## CuMoO4-III (P-1), W substituting for Cu, 1 in 4
LDA results
remark: not the ground state
electronic DOS in a window of about ±0.4 eV centered on the Fermi energy: 0.287 states/eV per atom
total spin magnetic moment of the cell: 0.000 Bohr magnetons
largest on-site spin moment: 0.000 Bohr magnetons

## tetragonal Au5SiSb (P4/mmm), In_{Au} defect (12-fold site), 1 in every 20 substituted
r2SCAN results
electronic DOS in a window of about ±0.4 eV centered on the Fermi energy: 0.272 states/eV per atom

## trigonal TaNbC (P3m1), vanadium replacing Nb, 16.7% V-doped
PBEsol results
electronic DOS in a window of about ±0.4 eV centered on the Fermi energy: 0.410 states/eV per atom

## trigonal SnPt3Se8 (P-3m1)
GFN1-xTB (tight binding) results
electronic DOS in a window of about ±0.4 eV centered on the Fermi energy: 0.433 states/eV per atom

## tetragonal ScFeCo2C (P4/mmm), V_{C} (q = 0) defect, 30-atom supercell
r²SCAN+rVV10 results
remark: doubtful
electronic DOS in a window of about ±0.4 eV centered on the Fermi energy: 0.556 states/eV per atom
spin polarization near the Fermi level: -18.57 %
total spin magnetic moment of the cell: 16.96 Bohr magnetons
largest on-site spin moment: 2.714 Bohr magnetons

## monoclinic Sn5Ge5Si2 (Cm), V_{Si} (q = 0) defect (site 2 of 2), 36-atom supercell
HSEsol results
remark: doubtful: a label or description may not fit the structure that was computed
electronic DOS in a window of about ±0.4 eV centered on the Fermi energy: 0.157 states/eV per atom

## Sc2Co3Pt (R-3m)
WC results
electronic DOS in a window of about ±0.4 eV centered on the Fermi energy: 1.045 states/eV per atom
spin polarization near the Fermi level: -29.81 %
largest on-site spin moment: 0.947 Bohr magnetons

## monoclinic MgPt2Si2 (C2/m), C_{i} (q = 0) defect, 30-atom supercell
WC results
electronic DOS in a window of about ±0.4 eV centered on the Fermi energy: 0.270 states/eV per atom

## orthorhombic Mo2BC (Cmcm), P_{C} defect, 1 in every 8 substituted
r²SCAN+rVV10 results
electronic DOS in a window of about ±0.4 eV centered on the Fermi energy: 0.368 states/eV per atom

## Ta3V4Sn (P4/mmm)
MS-B86bl results
electronic DOS in a window of about ±0.4 eV centered on the Fermi energy: 1.152 states/eV per atom

## tetragonal YNi2GeP (I4mm), V_{Ge} (q = 0) defect, 25-atom supercell
r2SCAN results
electronic DOS in a window of about ±0.4 eV centered on the Fermi energy: 0.584 states/eV per atom

## tetragonal ScZnGa5 (P4/mmm), Ga_{Zn} (q = 0) defect, 28-atom supercell
HISS results
electronic DOS in a window of about ±0.4 eV centered on the Fermi energy: 0.290 states/eV per atom

## monoclinic WTlOBr4 (C2/m), V_{O} (q = 0) defect, 28-atom supercell
r2SCAN results
electronic DOS in a window of about ±0.4 eV centered on the Fermi energy: 0.578 states/eV per atom

## hexagonal IrRh3Cu3 (P63/m)
r2SCAN results
electronic DOS in a window of about ±0.4 eV centered on the Fermi energy: 0.987 states/eV per atom

## triclinic VMo2S4 (P-1), Cr_{V} defect, 1 in every 4 substituted
HSE06 results
remark: doubtful: the cells may differ in a second way, such as a distortion that only some of them made, so their differences needn't come from the stated change
electronic DOS in a window of about ±0.4 eV centered on the Fermi energy: 0.011 states/eV per atom

## monoclinic Ti3Nb3Ge4 (C2)
HSE06 results
electronic DOS in a window of about ±0.4 eV centered on the Fermi energy: 0.292 states/eV per atom

## orthorhombic Hf3Co4Si4 (Immm)
HISS results
electronic DOS in a window of about ±0.4 eV centered on the Fermi energy: 0.346 states/eV per atom

## cubic MnNiSn (F-43m), Al_{Ni} defect, 1 in every 8 substituted
LDA results
remark: doubtful
electronic DOS in a window of about ±0.4 eV centered on the Fermi energy: 0.513 states/eV per atom

## rhombohedral Ba2IrAl (R3m)
PBEsol results
electronic DOS in a window of about ±0.4 eV centered on the Fermi energy: 0.924 states/eV per atom

## orthorhombic AlGa (Amm2)
PBEsol results
electronic DOS in a window of about ±0.4 eV centered on the Fermi energy: 0.379 states/eV per atom

## orthorhombic HfNb2TiO8 (Pmm2), V_{Nb} (q = 0) defect (site 2 of 2), 24-atom supercell
rMS-RPBEl results
electronic DOS in a window of about ±0.4 eV centered on the Fermi energy: 0.467 states/eV per atom

## tetragonal Co5BSi2 (I4/mcm)
PBEsol results
electronic DOS in a window of about ±0.4 eV centered on the Fermi energy: 0.921 states/eV per atom
spin polarization near the Fermi level: -39.33 %
largest on-site spin moment: 1.108 Bohr magnetons

## rhombohedral In2S (R-3m), Pb_{In} defect (3-fold site), 1 in every 16 substituted
r2SCAN results
electronic DOS in a window of about ±0.4 eV centered on the Fermi energy: 0.311 states/eV per atom

## tetragonal LaAgCuGe2 (I-4m2), La_{i} (q = 0) defect, 25-atom supercell
LDA results
electronic DOS in a window of about ±0.4 eV centered on the Fermi energy: 0.335 states/eV per atom